Computed values

| compound | system | method | remark | mean static electronic polarizability [Å³] |
|---|---|---|---|---|
| gaseous GeMe(OMe)3 | name: trimethoxy(methyl)germane | ωB97M-V without VV10//ωB97X-D3(BJ) | not checked against measurements | 13.5 |